Calculated properties

Compound	Symmetry	System	Functional	¹¹B Fermi contact term A_iso [MHz]	Axial part b of the boron-11 hyperfine tensor (where A∥ = a + 2b) [MHz]	Nuclear quadrupole coupling constant of ¹¹B [MHz]	Integrated spin magnetization in the atom's Voronoi volume [electrons]
BN	F-43m	Ni on B's site, charge 0, spin 3/2, about Td symmetry, nucleus: B with 4 N at 1.55 to 1.56 Å, 5.12 Å from the atom with the most spin, mean of 12 alike	DD-PBE0 on HSE06 geometries	0.23	0.20	0.09	0.002